Simulation summary

Crystal, Space group, Functional, Compression modulus [GPa]
Sc₃NiAl₄, Im3̄m, DFT (PBEsol), 90
Zr₃PtRh₂Zn₃, P6̄2m, PET-OMat-S (machine-learned potential), 139
Ba₂CaTe₃, P3̄m1, DFT (r2SCAN), 33
La₆Sb₂BiAs₃, C2, PET-OMat-S (machine-learned potential), 54
Mg₄Au₄GaHg₃, P4̄3m, hybrid DFT (HSE06), 64
ordered CoSn₁.₅Ge₀.₅, Pn3̄m, DFT (PBEsol), 114
Ta₃Pd₂, I4/mmm, PET-MAD-S 1.6 (machine-learned potential), 177
NbIrZn, Cmcm, DFT (PBEsol), 219